free-standing (001) slab of monoclinic (P21/c) ZrO₂ with 4 cation layers, with 2 H2O taken up on each face per 27 Å² cell by HSE06 on r2SCAN+rVV10 geometries (remark: not checked against measurements; sensitive to the arrangement of H; the k-mesh can miss a band edge) → electron affinity (from the bulk band edge, mean of both faces) 1.88 eV
a free-standing (110) film of 8 cation layers cut from tetragonal (P42/nmc) Hf0.5Zr0.5O2, indexed on a 3.6 × 3.6 × 5.2 Å cell, Hf and Zr in alternate planes, in-plane lattice relaxed, with areas as cut, bare by one-shot HSE06 on r2SCAN+rVV10 orbitals and geometries (remark: not checked against measurements; the k-mesh can miss a band edge) → electron affinity (from the bulk band edge, mean of both faces) 2.96 eV